Calculated properties

formula & space group & theory & result \\
\hline
CoAl$_3$O$_6$ & Pc & r2SCAN meta-GGA & density 4.61 g/cm^3; decomposition energy (negative if stable) 12 meV per atom; cohesive energy E$_c$ 6.06 eV per atom \\
SrPd$_2$P$_2$ & P4/nmm & r2SCAN meta-GGA & enthalpy of formation -0.85 eV per atom \\